First-principles data

- delafossite AgInO2, +1.2% shear strain between [11-20] and [0001]: BLYP+D3 calculated band gap 0.37 eV; vs lab value: unstrained AgInO2 (α, delafossite, R-3m): band gap = 1.9 eV